## Mn$_2$CaRbCl$_8$ (P$\bar{3}$, No. 147)
HSE06 hybrid DFT results
calculated band gap: 0.00 eV

## RbNaB$_2$F$_8$ (R$\bar{3}$m, No. 166)
r2SCAN meta-GGA results
calculated band gap: 9.14 eV

## GeTaP$_3$O$_{12}$ (R3c, No. 161)
HSE06 hybrid DFT results
calculated band gap: 5.61 eV

## NbS2 (P63mc)
HSE06 hybrid DFT results
calculated band gap: 0.00 eV
lab value: NbS2 (phase not stated): band gap = 0 eV (a metal, no gap)

## CrRbH$_2$F$_6$ (C2/c, No. 15)
HSE06 hybrid DFT results
calculated band gap: 5.38 eV

## MgAl$_2$P$_3$O$_{12}$ (Cc, No. 9)
HSE06 hybrid DFT results
calculated band gap: 0.11 eV

## Co$_3$TeO$_8$ (C2/c, No. 15)
r2SCAN+U+rVV10 results
calculated band gap: 1.04 eV

## V$_3$CaO$_8$ (C2/m, No. 12)
r2SCAN+U results
calculated band gap: 0.95 eV